Simulation summary

Tl5Cl3Br2 (space group C2/m), (010) surface, 4.4 Å film | HSE06 | ionization potential: 6.11 eV
Fe<sub>2</sub>B (space group I4/mcm, #140), (100) surface plane, 5.0 Å thin film | PBEsol | average nearest-neighbour interatomic distance: 2.064 Å | z<sub>max</sub> − z<sub>min</sub> of the slab's atomic positions: 3.977 Å | minimum distance between any two atoms: 2.055 Å
La2PdGa (space group P4/mmm) | PBEsol (remark: doubtful) | density of electronic states g(E) within roughly 0.2 eV on either side of the Fermi level: 0.659 states/eV per atom
Nb2RuCo3 (space group P63/mmc) | PET-OMat-S (machine-learned potential) | lowest ω<sub>opt</sub>(Γ) (< 0 if imaginary): 54.04 cm^-1
CuPd<sub>3</sub>Y<sub>4</sub> (space group Pmm2, #25), Sr<sub>Y</sub> center (next to 7 Pd), substitution level 1/16 | r2SCAN | substitutional energy: 0.90 eV
CuCsS (space group Cmcm, #63), neutral V<sub>Cu</sub> center, simulation box of 36 atoms | r2SCAN | calculated width of the largest electronic gap close to E<sub>F</sub>: 1.917 eV | calculated energy gap between occupied and unoccupied states: 0.000 eV
ZnNiPd<sub>2</sub> (space group Fm-3m, #225), neutral Ni<sub>Pd</sub> center, 32-atom supercell, elemental reference states | PET-OMat-S (machine-learned potential) | defect formation enthalpy ΔH<sub>f</sub>: 0.63 eV
Ta6S11Br (space group P3), far pair | OFR2 (remark: doubtful: it includes the strain energy of another functional's geometry) | binding energy E<sub>b</sub> of the defect pair (negative for attraction): -0.278 eV
AlAuScLi (space group F-43m, #216) | r2SCAN | E<sub>f</sub>: -0.72 eV/atom
Pt<sub>2</sub>Hf<sub>2</sub>Se<sub>3</sub>Te<sub>5</sub> (space group Cm, #8) | r2SCAN (remark: doubtful: it includes the strain energy of another functional's geometry) | E<sub>f</sub>: -0.76 eV/atom
AlZnAsSe (space group R3m, #160) | r2SCAN | conduction-band effective mass: 0.14 m0
InAl4As3Sb2 (space group Imm2) | PBEsol+D3 (remark: doubtful: it includes the strain energy of another functional's geometry) | E<sub>f</sub>: -0.25 eV/atom
In<sub>3</sub>Zn<sub>8</sub>Ca<sub>3</sub> (space group C2/m, #12) | optB86b-vdW | density of electronic states g(E) within roughly 0.4 eV on either side of the Fermi level: 0.391 states/eV per atom
PdV<sub>2</sub> (space group P4/nmm, #129) | PBEsol | average volume per atom: 13.5 Å3/atom
Cu<sub>5</sub>Pd (space group Cmmm, #65) | SevenNet-l3i5 (machine-learned potential) | average volume per atom: 12.5 Å3/atom
InTi<sub>5</sub>, thin film exposing the (010) face, ca. 12 Å thick, outermost titanium exchanged for niobium | HSE12 | work function φ: 4.83 eV
Sn<sub>3</sub>ZnMg<sub>4</sub> (space group P4/mmm, #123), (110) surface plane, 4.5 Å thin film | r2SCAN | surface energy σ: 0.58 J/m^2
CoMoNbTi (space group Imm2, #44), (100) surface plane, 9.6 Å thin film | PBEsol | calculated band gap: 0.00 eV
ReMoS<sub>2</sub>Se<sub>2</sub> (space group Pm, #6), atomically thin sheet, 2L | TASK | density of electronic states g(E) within roughly 0.2 eV on either side of the Fermi level: 0.494 states/eV per atom
CaSrNaKBr<sub>6</sub> (space group R3, #146) | PBEsol | static ε<sub>r</sub>: 6.5
In<sub>4</sub>Ag<sub>3</sub>Ba (space group P4/mmm, #123), Al<sub>In</sub> center, doped with 6.25% aluminum | r2SCAN+SOC | density of electronic states g(E) within roughly 0.4 eV on either side of the Fermi level: 0.428 states/eV per atom
Cr9Li2Si16 (space group P1), far pair | LDA (remark: doubtful: it includes the strain energy of another functional's geometry) | binding energy E<sub>b</sub> of the defect pair (negative for attraction): 0.465 eV
In<sub>4</sub>Au<sub>4</sub>AgPd<sub>3</sub> (space group P3m1, #156) | SevenNet-0 (machine-learned potential) | C<sub>11</sub>: 113.0 GPa | C<sub>12</sub>: 123.6 GPa | C<sub>13</sub>: 86.54 GPa | C<sub>33</sub>: 127.2 GPa | C<sub>44</sub>: 3.07 GPa | highest Γ-point phonon frequency of the simulation cell: 153.7 cm^-1
AuCs<sub>5</sub>Br<sub>4</sub> (space group I4/mmm, #139) | MACE-MPA-0 (machine-learned potential) | E<sub>f</sub>: -1.61 eV/atom
Sr2Mn2O5 (space group Pbam), Pb substituting for Mn, 1 in 8 | PBEsol (remark: not the ground state) | calculated energy gap between occupied and unoccupied states: 0.000 eV
Ta2NbSe3 (space group R32) | HSE06 | calculated band gap: 0.00 eV
TaIr8 (space group I4/mmm), (100) surface, 8.2 Å film | PBEsol | surface energy σ: 3.40 J/m^2
Ni<sub>2</sub>Co<sub>4</sub>Ru (space group I4mm, #107), neutral V<sub>Ru</sub> center, 35-atom supercell, elemental reference states | r2SCAN+rVV10 | defect formation enthalpy ΔH<sub>f</sub>: 0.37 eV
FeTiBa<sub>2</sub>O<sub>6</sub> (space group Fm-3m, #225), vanadium substituting for Ti, substitution level 1/4 | r2SCAN | substitutional energy: 1.00 eV
SnHfS<sub>2</sub>Te<sub>2</sub> (space group P3m1, #156), neutral V<sub>Te</sub> center (site 2 of 4), 36-atom supercell, elemental reference states | MS-B86bl (remark: doubtful: it includes the strain energy of another functional's geometry) | defect formation enthalpy ΔH<sub>f</sub>: 2.52 eV
Hg<sub>2</sub>Cd<sub>3</sub>SeTe<sub>4</sub> (space group R3m, #160), (11-20) surface plane, 6.8 Å thin film | PET-OMAD-S (machine-learned potential) | surface energy σ: 0.24 J/m^2
Al<sub>3</sub>RhRu<sub>2</sub> (space group P4/mmm, #123), (110) surface plane, 6.3 Å thin film | PET-OMat-S (machine-learned potential) | surface energy σ: 2.06 J/m^2